First-principles data

5-layer MoSe$_2$ film, AbA–CaC–BcB–CaC–AbA stacked from the bottom, stacking written from the bottom layer up, anion sites capitalized by rev-vdW-DF2 with spin-orbit coupling (remark: not checked against measurements) → conduction band minimum relative to the vacuum above (at 0.56 of the way from Γ to K) -4.386 eV, share of the conduction band minimum on layer 1 from the bottom 6 %, share of the conduction band minimum on layer 2 from the bottom 23 %, share of the conduction band minimum on layer 3 from the bottom 42 %, share of the conduction band minimum on layer 4 from the bottom 23 %, share of the conduction band minimum on layer 5 from the bottom 6 %